[r2SCAN+D4] BPH3F5 (P21/m): density = 2.18 g/cm³
[r2SCAN] SmPd2As2 (I4/mmm): volume = 19 Å³ per atom
[r2SCAN] LiAsSe₂ (No. 148): electronic permittivity by r2SCAN = 6.99
[HSE06] RbCsSe₃ (No. 36): calculated least direct gap = 1.79 eV
[r2SCAN+U] Cr₅Cs₁₂O₁₆F₇ (No. 146): volume = 23 Å³ per atom
[PBE] SnCoY (No. 62): net magnetic moment = 0.0 μB per atom
[r2SCAN] LaLi₂As₂ (No. 164): volume = 23 Å³ per atom
[HSE06] Pb₂CaF₆ (No. 189): calculated least direct gap = 4.32 eV, density = 7.25 g/cm³, energy above competing phases = 51 meV/atom